Simulation summary

In2CO (R-3m, #166) (+1.6% biaxial strain in the (0001) plane, other dimensions held) was studied in PBEsol, where its calculated band gap equals 0.00 eV.

Within PBEsol0, antifluorite K2ReCl6 (Fm-3m) (+3% uniaxial strain along [001]) (remark: not the ground state) is found to have a calculated band gap of 3.37 eV.

C5H9NO3S (P1, #1) (at 1.5 GPa) was studied in DD-r²SCANH, where its calculated band gap equals 7.37 eV.

Within r²SCAN, ordered Mg0.2Zn0.8S0.6Se0.4 (R3m, #160) is found to have a calculated band gap of 2.06 eV.

Within HSE06, ordered Rb0.4Na0.6Br (C2/m, #12) is found to have a calculated band gap of 5.02 eV.

ordered Cd0.8Zn0.2Se (I-4, #82) was studied in r²SCAN, where its calculated band gap equals 1.14 eV.

Within SCAN, V3PdCu (I4mm) (+3% biaxial strain in the (001) plane) is found to have a calculated band gap of 0.00 eV.

In the lab, unstrained CdSnAs2 (chalcopyrite, I-42d) shows a band gap of 0.26 eV. chalcopyrite CdSnAs2 (I-42d) (+2% uniaxial strain along [100]) was studied in r²SCAN, where its calculated band gap equals 0.00 eV.

ordered Ti2Sn0.5Si0.5C (P-6m2, #187) (+1% uniaxial strain along [11-20]) was studied in r²SCAN, where its calculated band gap equals 0.00 eV.

Within PBEsol, K2Ga2As3 (P2_1/c, #14) (+2.25% uniaxial strain along [100]) is found to have a calculated band gap of 1.06 eV.

Within HSE06, Zn3CuS4 (P-43m, #215) (+1% uniaxial strain along [111]) is found to have a calculated band gap of 0.00 eV.

VCu (Pm-3m, #221) (on the lattice of VRu) was studied in LDA, where its calculated band gap equals 0.00 eV.